First-principles data

compound & space group & functional & electronic permittivity & observed \\
\hline
trigonal bismuth telluride & P3̄m1, No. 164 & r²SCAN & 19.90 & Bi2Te3 (phase not stated): electronic permittivity = 85 (in the basal plane, 15 K, infrared reflectance) \\